Computed values

optB88-vdW//r²SCAN+rVV10 predicts that Mo(CO)6 adsorbed on a full inhibitor layer of acetylacetone (enol) (bound by Hacac → C5H7O2* + ½ H2; 3.4 per nm²) on bare TiN(100) (1.78 nm² cell) (remark: not checked against measurements; its electronic state is in doubt) has an adsorption energy for molecular (undissociated) adsorption, negative if favorable of -0.50 eV. optB88-vdW//r²SCAN+rVV10 gives tetrakis(dimethylamido)hafnium adsorbed on amorphous HfO2 with 6.7 F per nm² (1.19 nm² cell) (remark: not checked against measurements; one patch of a glass that a learned potential made; the slab has a lower form) an adsorption energy for molecular (undissociated) adsorption, negative if favorable of -2.75 eV.